Simulation summary

Q: What does PBEsol+D3(BJ) give for Ge2H6O2S (Cmcm) (-2.25% uniaxial strain along [010], other dimensions held)?
A: The mean electron effective mass is 0.76 electron masses.

Q: What does SevenNet-l3i5 (machine-learned potential) give for CaLaZn (I4mm)?
A: The formation energy is -0.20 eV per atom.

Q: What does HSE06+D3 give for CuNCO (P21/m, #11) (+1.5% biaxial strain parallel to (001))?
A: The computed smallest direct gap is 4.654 eV, the energy relative to the unstrained cell is 0.247 meV/atom and the mean in-plane stress, positive in tension is 0.276 GPa.

Task: estimate the DFT (PBEsol) result for GaHg2AgSe3S (Cm, #8).
Answer: formation energy -0.31 eV per atom

Q: What does DFT (PBEsol) give for GaRhTa (Pnma, #62) (using the ScRhGa cell parameters)?
A: The mean distance to the nearest neighbour is 2.555 Å and the mean distance from the Ta site to its 16 nearest neighbours is 3.110 Å.

Task: estimate the hybrid DFT (HSE06) result for AlIn2PAs2 (Pm, #6) (uniaxial strain ε = +2% along [001]).
Answer: computed smallest direct gap 0.923 eV

Task: estimate the vdW-DF-cx result for W3TaS5Se3 (Cm, #8) (+2% biaxial strain parallel to (100)).
Answer: density of states within about 0.4 eV of the Fermi level 0.244 states/eV per atom

Task: estimate the DFT (r2SCAN) result for Na2SiS3 (C2/m, #12).
Answer: formation energy -1.17 eV per atom